formula, symmetry, system, theory, result
PSi6, Pnma, start: r²SCAN, G0W0 from r2SCAN, lifetime of electrons at 2 eV by G0W0 5.2 fs; inelastic mean free path of electrons at 2 eV by G0W0 3.2 nm; lifetime of holes at 2 eV by G0W0 26.2 fs; inelastic mean free path of holes at 2 eV by G0W0 13.0 nm; inelastic mean free path of electrons at 5 eV by G0W0 1.9 nm
LuS, P-6m2, -, G0W0 from r2SCAN, lifetime of electrons at 2 eV by G0W0 7.5 fs; inelastic mean free path of electrons at 2 eV by G0W0 3.4 nm; inelastic mean free path of electrons at 5 eV by G0W0 0.9 nm; lifetime of holes at 2 eV by G0W0 0.8 fs; inelastic mean free path of holes at 2 eV by G0W0 0.4 nm
IMo2, P-3m1, -, G0W0 from r2SCAN, lifetime of electrons at 2 eV by G0W0 4.0 fs; inelastic mean free path of electrons at 2 eV by G0W0 1.9 nm; inelastic mean free path of electrons at 5 eV by G0W0 1.1 nm; lifetime of holes at 2 eV by G0W0 5.2 fs; inelastic mean free path of holes at 2 eV by G0W0 1.8 nm
Li2MgBi, Fm-3m, -, G0W0 from r2SCAN, lifetime of electrons at 2 eV by G0W0 6.6 fs; inelastic mean free path of electrons at 2 eV by G0W0 6.7 nm; inelastic mean free path of electrons at 5 eV by G0W0 1.8 nm; lifetime of holes at 2 eV by G0W0 12.2 fs; inelastic mean free path of holes at 2 eV by G0W0 8.2 nm
Ag2Au, Immm, -, G0W0 from r2SCAN, lifetime of electrons at 2 eV by G0W0 15.3 fs; inelastic mean free path of electrons at 2 eV by G0W0 22.3 nm; inelastic mean free path of electrons at 5 eV by G0W0 4.5 nm; lifetime of holes at 2 eV by G0W0 22.1 fs; inelastic mean free path of holes at 2 eV by G0W0 16.4 nm
SbSn4Te7, P-3m1, -, G0W0 from r2SCAN, lifetime of electrons at 2 eV by G0W0 14.3 fs; inelastic mean free path of electrons at 2 eV by G0W0 4.5 nm; inelastic mean free path of electrons at 5 eV by G0W0 1.5 nm; lifetime of holes at 2 eV by G0W0 5.5 fs; inelastic mean free path of holes at 2 eV by G0W0 3.6 nm
Al2HfSi, I4/mmm, -, G0W0 from r2SCAN, lifetime of electrons at 2 eV by G0W0 11.0 fs; inelastic mean free path of electrons at 2 eV by G0W0 6.9 nm; inelastic mean free path of electrons at 5 eV by G0W0 1.6 nm; lifetime of holes at 2 eV by G0W0 12.4 fs; inelastic mean free path of holes at 2 eV by G0W0 8.0 nm
C2ReY, P6_3/mmc, -, G0W0 from r2SCAN, lifetime of electrons at 2 eV by G0W0 16.0 fs; inelastic mean free path of electrons at 2 eV by G0W0 5.1 nm; inelastic mean free path of electrons at 5 eV by G0W0 1.6 nm; lifetime of holes at 2 eV by G0W0 12.7 fs; inelastic mean free path of holes at 2 eV by G0W0 4.2 nm
B2 AlIr, -, -, G0W0 from r2SCAN, lifetime of electrons at 2 eV by G0W0 6.2 fs; inelastic mean free path of electrons at 2 eV by G0W0 6.7 nm; inelastic mean free path of electrons at 5 eV by G0W0 3.9 nm; lifetime of holes at 2 eV by G0W0 16.4 fs; inelastic mean free path of holes at 2 eV by G0W0 12.1 nm
Ga3Ti, Pm-3m, -, G0W0 from r2SCAN, lifetime of electrons at 2 eV by G0W0 4.1 fs; inelastic mean free path of electrons at 2 eV by G0W0 1.8 nm; inelastic mean free path of electrons at 5 eV by G0W0 1.1 nm; lifetime of holes at 2 eV by G0W0 8.7 fs; inelastic mean free path of holes at 2 eV by G0W0 6.2 nm
AlB2-type LuB2, P6/mmm, -, G0W0 from r2SCAN, lifetime of electrons at 2 eV by G0W0 5.5 fs; inelastic mean free path of electrons at 2 eV by G0W0 5.5 nm; inelastic mean free path of electrons at 5 eV by G0W0 2.6 nm; lifetime of holes at 2 eV by G0W0 7.2 fs; inelastic mean free path of holes at 2 eV by G0W0 3.3 nm
SnBi3Sb6, R3m, start: r²SCAN, G0W0 from r2SCAN, lifetime of electrons at 2 eV by G0W0 17.1 fs; inelastic mean free path of electrons at 2 eV by G0W0 13.7 nm; lifetime of holes at 2 eV by G0W0 9.4 fs; inelastic mean free path of holes at 2 eV by G0W0 6.4 nm
Se4Te3, R-3m, start: r²SCAN, G0W0 from r2SCAN, lifetime of electrons at 2 eV by G0W0 5.1 fs; inelastic mean free path of electrons at 2 eV by G0W0 4.4 nm; lifetime of holes at 2 eV by G0W0 6.6 fs; inelastic mean free path of holes at 2 eV by G0W0 6.6 nm; inelastic mean free path of electrons at 5 eV by G0W0 5.6 nm
NbS4Ti, P2/m, start: r²SCAN, G0W0 from r2SCAN, lifetime of electrons at 2 eV by G0W0 1.6 fs; inelastic mean free path of electrons at 2 eV by G0W0 0.3 nm; lifetime of holes at 2 eV by G0W0 6.5 fs; inelastic mean free path of holes at 2 eV by G0W0 3.0 nm; inelastic mean free path of electrons at 5 eV by G0W0 0.4 nm
Bi2KTi6, P4/mmm, start: r²SCAN, G0W0 from r2SCAN, lifetime of electrons at 2 eV by G0W0 2.9 fs; inelastic mean free path of electrons at 2 eV by G0W0 0.6 nm; lifetime of holes at 2 eV by G0W0 2.1 fs; inelastic mean free path of holes at 2 eV by G0W0 0.5 nm; inelastic mean free path of electrons at 5 eV by G0W0 0.5 nm
tetragonal GeP, I4mm, -, G0W0 from r2SCAN, lifetime of electrons at 2 eV by G0W0 19.8 fs; inelastic mean free path of electrons at 2 eV by G0W0 16.4 nm; inelastic mean free path of electrons at 5 eV by G0W0 3.6 nm; lifetime of holes at 2 eV by G0W0 14.9 fs; inelastic mean free path of holes at 2 eV by G0W0 12.9 nm
Ca2CdNi2, Immm, start: r²SCAN, G0W0 from r2SCAN, lifetime of electrons at 2 eV by G0W0 5.0 fs; inelastic mean free path of electrons at 2 eV by G0W0 1.9 nm; lifetime of holes at 2 eV by G0W0 2.8 fs; inelastic mean free path of holes at 2 eV by G0W0 0.3 nm; inelastic mean free path of electrons at 5 eV by G0W0 0.4 nm
In3Te4, R-3m, start: r²SCAN, G0W0 from r2SCAN, lifetime of electrons at 2 eV by G0W0 4.8 fs; inelastic mean free path of electrons at 2 eV by G0W0 2.4 nm; lifetime of holes at 2 eV by G0W0 6.3 fs; inelastic mean free path of holes at 2 eV by G0W0 3.8 nm; inelastic mean free path of electrons at 5 eV by G0W0 1.9 nm
TiNiZn2, F-43m, -, G0W0 from r2SCAN, lifetime of electrons at 2 eV by G0W0 4.7 fs; inelastic mean free path of electrons at 2 eV by G0W0 1.6 nm; inelastic mean free path of electrons at 5 eV by G0W0 0.8 nm; lifetime of holes at 2 eV by G0W0 5.2 fs; inelastic mean free path of holes at 2 eV by G0W0 0.5 nm
InPd, P2_13, -, G0W0 from r2SCAN, lifetime of electrons at 2 eV by G0W0 17.7 fs; inelastic mean free path of electrons at 2 eV by G0W0 10.1 nm; inelastic mean free path of electrons at 5 eV by G0W0 3.5 nm; lifetime of holes at 2 eV by G0W0 15.5 fs; inelastic mean free path of holes at 2 eV by G0W0 3.1 nm
CaS6Zr3, C2/m, start: r²SCAN, G0W0 from r2SCAN, lifetime of electrons at 2 eV by G0W0 1.5 fs; inelastic mean free path of electrons at 2 eV by G0W0 0.7 nm; lifetime of holes at 2 eV by G0W0 18.9 fs; inelastic mean free path of holes at 2 eV by G0W0 5.7 nm; inelastic mean free path of electrons at 5 eV by G0W0 0.5 nm
Ti3Zr, Pmmn, start: r²SCAN, G0W0 from r2SCAN, lifetime of electrons at 2 eV by G0W0 2.6 fs; inelastic mean free path of electrons at 2 eV by G0W0 0.6 nm; lifetime of holes at 2 eV by G0W0 2.9 fs; inelastic mean free path of holes at 2 eV by G0W0 0.7 nm; inelastic mean free path of electrons at 5 eV by G0W0 0.3 nm
SSn3Zr5, P6_3/mcm, -, G0W0 from r2SCAN, lifetime of electrons at 2 eV by G0W0 6.4 fs; inelastic mean free path of electrons at 2 eV by G0W0 1.6 nm; inelastic mean free path of electrons at 5 eV by G0W0 0.4 nm; lifetime of holes at 2 eV by G0W0 7.2 fs; inelastic mean free path of holes at 2 eV by G0W0 1.5 nm
N2YZr, R-3m, -, G0W0 from r2SCAN, lifetime of electrons at 2 eV by G0W0 6.1 fs; inelastic mean free path of electrons at 2 eV by G0W0 4.4 nm; inelastic mean free path of electrons at 5 eV by G0W0 1.3 nm; lifetime of holes at 2 eV by G0W0 5.5 fs; inelastic mean free path of holes at 2 eV by G0W0 3.9 nm
Al3GaZn2, P-3m1, -, G0W0 from r2SCAN, lifetime of electrons at 2 eV by G0W0 13.7 fs; inelastic mean free path of electrons at 2 eV by G0W0 20.6 nm; inelastic mean free path of electrons at 5 eV by G0W0 4.5 nm; lifetime of holes at 2 eV by G0W0 12.7 fs; inelastic mean free path of holes at 2 eV by G0W0 16.1 nm
LiOPd2Ti3, Fd-3m, start: r²SCAN, G0W0 from r2SCAN, lifetime of electrons at 2 eV by G0W0 2.3 fs; inelastic mean free path of electrons at 2 eV by G0W0 0.2 nm; lifetime of holes at 2 eV by G0W0 5.0 fs; inelastic mean free path of holes at 2 eV by G0W0 0.7 nm; inelastic mean free path of electrons at 5 eV by G0W0 0.3 nm
ReTa2W, P4/mmm, -, G0W0 from r2SCAN, lifetime of electrons at 2 eV by G0W0 30.2 fs; inelastic mean free path of electrons at 2 eV by G0W0 18.5 nm; inelastic mean free path of electrons at 5 eV by G0W0 1.7 nm; lifetime of holes at 2 eV by G0W0 8.1 fs; inelastic mean free path of holes at 2 eV by G0W0 3.3 nm
NiTeSe, Pnma, start: r²SCAN, G0W0 from r2SCAN, lifetime of electrons at 2 eV by G0W0 3.9 fs; inelastic mean free path of electrons at 2 eV by G0W0 1.4 nm; lifetime of holes at 2 eV by G0W0 5.6 fs; inelastic mean free path of holes at 2 eV by G0W0 0.8 nm; inelastic mean free path of electrons at 5 eV by G0W0 2.3 nm
Au2SbSn, P-6m2, -, G0W0 from r2SCAN, lifetime of electrons at 2 eV by G0W0 11.3 fs; inelastic mean free path of electrons at 2 eV by G0W0 13.5 nm; inelastic mean free path of electrons at 5 eV by G0W0 1.9 nm; lifetime of holes at 2 eV by G0W0 9.4 fs; inelastic mean free path of holes at 2 eV by G0W0 7.3 nm
Al3Ga3Zn5, R3m, start: r²SCAN, G0W0 from r2SCAN, lifetime of electrons at 2 eV by G0W0 13.1 fs; inelastic mean free path of electrons at 2 eV by G0W0 16.3 nm; lifetime of holes at 2 eV by G0W0 13.2 fs; inelastic mean free path of holes at 2 eV by G0W0 15.2 nm; inelastic mean free path of electrons at 5 eV by G0W0 4.0 nm